Calculations on a Si dangling bond (backed by three O) after Br addition, near the SiO2/Si(110) interface (d_int = 4.3 Å (in a-SiO2, from interface #2)) with HISS (remark: one site in one model; the site was built around H, so may be tight; a lower structure may be missing; not checked against measurements) yield a binding energy E_b referenced to an isolated Br atom, positive for a bound state, with the defect charge unchanged at 0 of 3.89 eV, a Br detachment energy to a free atom (electron chemical potential at the Si valence band top, positive if bound) of 2.80 eV, an energy gained on binding a free bromine atom when the Fermi level lies at silicon mid-gap of 3.51 eV and an energy gained on binding a free bromine atom when the Fermi level lies at the conduction band minimum of silicon of 3.89 eV.

With r2SCAN, we obtain for a C dangling bond (backed by three C, a C on a Si site of the top layer) with added Br near the interface of SiO2 on the polar faces of 4H-SiC (model 4) (1.1 Å deep in 4H-SiC, interface 1, Si-face (0001) 4H-SiC/SiO2) (remark: one site in one model; the site was built around H, so may be tight; a lower structure may be missing; its depth differs with its charge; not checked against measurements) a binding energy E_b referenced to an isolated Br atom, positive for a bound state, with the defect charge unchanged at 0 of 1.63 eV, a BE vs. free Br atom (E_F at 4H-SiC VB edge, positive = bound) of 0.59 eV, an energy cost of removing the bound Br as a free atom with E_F at mid-gap of 4H-SiC of 1.63 eV and a binding energy relative to an isolated Br atom with the Fermi level at the conduction band minimum of 4H-SiC (positive = bound) of 1.63 eV.